crystal & symmetry & system & functional & remark & result \\
\hline
niobium(IV) carbide & #225 & Ru diffusion via vacancies, substituting for Nb, as a complex with a vacant Nb site & optB86b-vdW on r2SCAN geometries & the same calculation in r2SCAN missed its lab check & activation energy of diffusion at a fixed vacancy concentration 4.23 eV \\
Ta$_2$P & #58 & - & rev-vdW-DF2 & not checked against measurements & harmonic free energy of formation at 200 °C (from solid Ta and black phosphorus) -0.717 eV/atom; harmonic free energy of formation at 300 °C (from solid Ta and black phosphorus) -0.711 eV/atom; harmonic free energy of formation at 400 °C (from solid Ta and black phosphorus) -0.704 eV/atom \\
Si2N2O & Cmc21 & P on Si's site, charge -2, spin 1/2, about C1 symmetry, nucleus: Si with 1 O at 1.63 Å and 3 N at 1.72 to 1.76 Å, 3.13 Å from the atom with the most spin & DFT-HSE06 & this charge is never the stable one; the isotropic part lacks core polarization & principal ²⁹Si hyperfine value (smallest in size) -9.88 MHz; principal ²⁹Si hyperfine value (middle in size) -10.3 MHz; principal ²⁹Si hyperfine value (largest in size) -14.4 MHz \\
amorphous HfO$_2$ surface bearing 6.7 OH groups per nm² & - & reaction Hf(NEtMe)4 → HfC12H32N4(H)* (in which the surface's O-H bond parts, with what it took from the surface in brackets; Hf(NEtMe)4 = tetrakis(ethylmethylamido)hafnium) at a full inhibitor layer of acetylacetone (enol) (bound by Hacac + OH* → C5H7O2* + H2O; 3.3 per nm²), lateral cell area 1.19 nm², under 10 Pa of gas & transition-state theory on ωB97M-V//r2SCAN+rVV10 & not checked against measurements; crowded by its periodic images; one patch of a glass that a learned potential made; with estimated vibrations & log10 of the rate constant of the reaction from the adsorbed state in s⁻¹ (250 °C) -2.7 \\
a-Al$_2$O$_3$ between molybdenum (110) contacts & - & Mo atom (bonded to 3 Al at 2.63 to 3.09 Å and 10 Mo at 2.68 to 3.23 Å; in the electrode's outer plane) in a stack & DFT-r2SCAN & one small model of the interface; the stack has a lower, rebuilt form & Bader charge of Mo (ground state) -0.59 e \\
Ir(CO)* on Si-terminated IrSi(011) (setting with b < a < c) & - & - & RPBE//rev-vdW-DF2 & the same calculation in rev-vdW-DF2 missed its lab check & formation energy (against Ir(s), CH4(g), H2O(g) and H2(g)) 1.61 eV \\
an O vacancy holding one H in amorphous In-Ga-Zn oxide (In:Ga:Zn = 2:3:1) & - & - & HISS & a learned potential made the glass; not checked against measurements & standard deviation over sites of the reaction energy per H of filling the vacancy from H2 gas (charge 0 when empty and +1 when filled, Fermi level at the conduction band minimum) 0.46 eV; standard deviation over sites of the reaction energy per H of filling the vacancy from H2 gas (charge +2 when empty and +1 when filled, Fermi level at the conduction band minimum) 0.63 eV \\
H-atom loss on electron ionization of gaseous SiH$_3$(OAc) (products: SiH$_2$(OAc)⁺ + H + 2 e⁻) & - & - & B2GP-PLYP-D3(BJ)//ωB97X-D3(BJ) & not checked against measurements & thermochemical threshold energy at 0 K 9.89 eV \\
ordered Hf$_{0.5}$Zr$_{0.5}$O$_2$ & #7 & O self-interstitial ($\mathrm{O_{i}}$), polar orthorhombic phase, Hf and Zr in alternate (001) planes, charge -1, spin 1/2, about C1 symmetry, nucleus: O with 2 Hf at 2.06 to 2.15 Å and 1 Zr at 2.09 Å, 2.51 Å from the atom with the most spin & DFT-HSE06 & this charge is never the stable one & principal ¹⁷O hyperfine value (smallest in size) -0.57 MHz; principal ¹⁷O hyperfine value (middle in size) -0.69 MHz; principal ¹⁷O hyperfine value (largest in size) -14.1 MHz; core-polarization part of the isotropic ¹⁷O hyperfine coupling 3.59 MHz \\
monoclinic zirconium oxide & #14 & N substitutional on O (NO), charge 0, spin 1/2, on the O site with 3 Zr at a mean 2.09 Å, about C1 symmetry, nucleus: Zr with 6 O at 2.05 to 2.27 Å and 1 N at 2.12 Å, 2.12 Å from the atom with the most spin & DD-PBE0 on HSE06 geometries & this charge is never the stable one & quadrupole coupling eQVzz/h of ⁹¹Zr 25.2 MHz; net spin on the atom (in its Voronoi cell) -0.003 electrons \\
tetragonal (P42/nmc) HfO2 with Gd on 6.25% of the cation sites and Ta on 6.25% of the cation sites & - & stress-free, one quasi-random Hf28Gd2Ta2O64 cell & HSE06 on r2SCAN+rVV10 geometries & not checked against measurements; the tetragonal cell is distorted, and is tetragonal only on average; 4f levels left out & highest filled level relative to the polar Pca21 phase's (aligned at the anions) -0.10 eV; lowest empty level relative to the polar Pca21 phase's (aligned at the anions) 0.02 eV \\
antipolar orthorhombic (Pbca) Hf0.5Zr0.5O2 with Ca on 3.12% of the cation sites and compensating vacancies on 1.56% of the O sites & - & clamped to the polar phase's (111) plane at -1% biaxial strain, in its own lowest orientation, one quasi-random Zr16Hf15CaO63 cell & r2SCAN+rVV10 & - & mean Bader charge of Ca 1.58 e; mean Bader charge of Hf 2.72 e; mean Bader charge of Zr 2.69 e; mean Bader charge of O -1.36 e \\
Mg$_3$Pd & #185 & DFT-r2SCAN optimised crystal structure & DFT-r2SCAN & - & ballistic conductance per area (across the (0001) plane) 0.608 ×10¹⁵ S/m²; ballistic conductance per area (across the (10-10) plane) 0.553 ×10¹⁵ S/m²; ballistic conductance per area (across the (11-20) plane) 0.567 ×10¹⁵ S/m²; ballistic conductance per area (across the (10-11) plane) 0.595 ×10¹⁵ S/m² \\
porous low-k organosilicate glass (SiCOH) with two methyl groups per three Si atoms (simulated as Si$_{27}$C$_{18}$O$_{45}$H$_{54}$) & - & one Ar atom, in the limiting constriction of one cell, whose centre lies 2.81 Å from the nearest atom of the undistorted network, shortest contact 2.88 Å for Ar···H & transition-state theory on r2SCAN+rVV10 & not checked against measurements; the glass is a bond-switching model; may be far too high, as there is hardly a barrier; the top is approximate, as no saddle converged; uncertain by an order of magnitude or more; a real film may be far more permeable & log10 of the permeability in mol/(m s Pa) (that cell's, dilute gas, 25 °C) -11.4; log10 of the permeability in mol/(m s Pa) (that cell's, dilute gas, 200 °C) -12.0; log10 of the permeability in mol/(m s Pa) (that cell's, dilute gas, 400 °C) -12.3 \\
ZrAl & #63 & Al excess of 0.2 at.% & r2SCAN + dilute-defect thermodynamics & this method missed its lab check on diffusion in compounds & effective activation energy at 300 °C of diffusion by the Zr vacancy, formation plus migration (along b) 4.61 eV; effective activation energy at 300 °C of diffusion by the Al interstitial, formation plus migration (along b) 3.69 eV; effective activation energy at 300 °C of diffusion by the Zr interstitial, formation plus migration (along b) 5.59 eV \\
gas-phase dissociation MoCl2(NCMe)⁻ → MoCl2⁻ + MeCN & - & NCMe: acetonitrile & ωB97M-V//ωB97X-D3(BJ) & not checked against measurements; a ground state's spin is unsure & dissociation energy at 0 K 1.02 eV \\
product complex of the gas-phase ligand exchange BCl3 + Al(N(CH3)2)3 → BCl2N(CH3)2 + Al(N(CH3)2)2Cl & - & multiplicity = 1 & ωB97X-D3(BJ) & - & B-Cl distance (bond that the reaction breaks) 4.12 Å; B-Cl Mayer bond order (bond that the reaction breaks) 0.00; Al-N distance (bond that the reaction breaks) 1.95 Å; Al-N Mayer bond order (bond that the reaction breaks) 0.65; B-N distance (bond that the reaction forms) 1.61 Å; B-N Mayer bond order (bond that the reaction forms) 0.84 \\
H at an interstitial site in a-InGaZnO$_4$ & - & averaged over sites & DD-PBE0 & a learned potential made the glass; not checked against measurements; some of its traps are shallow in r2SCAN, and may ionise in a larger cell & transition level below conduction band (+1/-1) -0.31 eV; transition level below conduction band (+1/-1, after any downhill hop at each charge) -0.32 eV \\
B3 aluminum antimonide & - & As interstitial ($\mathrm{As_{i}}$), atoms exchanged with reservoirs of the pure elements & r2SCAN+rVV10 with HSE06 band edges & a lower state may be missing; not checked against measurements & formation energy with Fermi level in mid gap 2.57 eV; most stable charge with Fermi level in mid gap -1 e \\
wz-GaN:Zn,Mo with 12.5% Zn and 4.17% Mo as percentages of all cation sites & - & fully relaxed, single Ga$_{40}$Zn$_6$Mo$_2$N$_{48}$ SQS & DFT-HSE06 & not checked against measurements & lattice constant a 3.210 Å; lattice constant c 5.201 Å \\
amorphous Al$_2$O$_3$ surface bearing 7.2 OH groups per nm² & - & reaction O-H* + Zr(NMe2)4 → O-Zr(NMe2)3* + HNMe2 (Zr(NMe2)4 = tetrakis(dimethylamido)zirconium), lateral cell area 1.11 nm², under 10 Pa of gas & transition-state theory on ωB97M-V//r2SCAN+rVV10 & r2SCAN+rVV10 missed its lab check on sticking probabilities; crowded by its periodic images; includes a surface proton's move; one patch of a glass that a learned potential made; the slab has a lower form & Arrhenius activation energy of the reaction from the adsorbed state (250 °C) 0.24 eV; log10 of the rate constant of the reaction from the adsorbed state in s⁻¹ (250 °C) 9.4 \\
P42/nmc tetragonal Hf$_{0.5}$Zr$_{0.5}$O$_2$, Zn on 3.12% of cation sites, compensating O vacancies on 1.56% of O sites & - & fully relaxed, single Zr$_{16}$Hf$_{15}$ZnO$_{63}$ SQS & DFT-HSE06 & not checked against measurements; the tetragonal cell is distorted, and is tetragonal only on average & shortest edge of the pseudocubic cell 5.082 Å; middle edge of the pseudocubic cell 5.089 Å; longest edge of the pseudocubic cell 5.185 Å \\
methyl-terminated amorphous SiO$_2$ with residual OH (2.8 Si-CH$_3$ and 1.4 OH per nm²), a model of SiOCH & - & 1-hexyne adsorbed, surface cell area 1.45 nm² & optB88-vdW//r2SCAN+rVV10 & not checked against measurements; one patch of a glass that a learned potential made; the slab may have a lower form & molecular adsorption energy (negative if bound) -0.98 eV \\
one gallium atom on an unsupported, defect-free monolayer of 1T-PtSe$_2$ & - & adatom at its binding site & r2SCAN+rVV10 & this method missed its lab check & distance from the sheet's mid-plane 3.04 Å \\